First-principles data

crystal; space group; case; functional; result
LaPdCu; P-62m; -; r²SCAN; "elastic shear modulus 22 GPa; Young's modulus E 61 GPa"
Sr3MoO6; R-3; interstitial Ga; r2SCAN, against HSE06's band edges; ionization energy of the deepest defect level, measured from the nearer band edge 1.35 eV
NaPd3Sn2; P6mm; neutral V_Pd, Pd-rich; r²SCAN; E_form 1.07 eV
BaCuGa3; Cmcm; -; r2SCAN+rVV10; "elongation of the Wulff polyhedron 1.02; flatness of the Wulff polyhedron 1.02; surface area fraction of the dominant form on the equilibrium crystal shape 30 %; surface energy weighted by Wulff facet area fractions 0.923 J m⁻²; E_f of a 5 nm nanoparticle -0.250 eV per atom; Wulff crystal sphericity 0.95"
NiRhSb6; C2/m; (010) facet, ISPIN = 1; r2SCAN+rVV10; work function φ 4.73 eV
BaSrHfSnO6; F-43m; -; a fit to the RPA's screening (on r2SCAN's bands); screening wavenumber 1.44 Å⁻¹
Ti4ZnGa3; Fmmm; -; r²SCAN; total magnetic moment per atom 0.00 μB per atom
La2MgSb2; I4/mmm; -; r²SCAN; "elastic shear modulus 31 GPa; Young's modulus E 77 GPa"